Computed values

crystal	space group	theory	remark	ΔE_mix vs. Cmcm TiSi and Cmcm TiGe [meV atom⁻¹]
Ti4SiGe3	Cm	AM05	doubtful: it includes the strain energy of another functional's geometry	9.008
Ti2SiGe	Pm	AM05	doubtful: it includes the strain energy of another functional's geometry	14.12